Formula & Symmetry & Case & Functional & Remark & Result \\
\hline
molybdomenite (PbSeO$_3$) & - & (001) slab, film 6.4 angstroms in thickness & r2SCAN & - & EA 1.8 eV \\
trigonal AlBN$_2$ & P3m1, no. 156 & (11$\bar{2}$0) slab, film 5.7 angstroms in thickness & PW91 & doubtful: it includes the strain energy of another functional's geometry & surface energy 0.7 J/m^2 \\
Sr2HfZrN4 & C2/m & (010) surface, 8.3 Å film & LDA & doubtful: it includes the strain energy of another functional's geometry & surface energy 2.0 J/m^2 \\
Li2O & Fm-3m & (111) surface, 13.4 Å film & vdW-DF-cx & - & calculated smallest direct gap 3.377 eV \\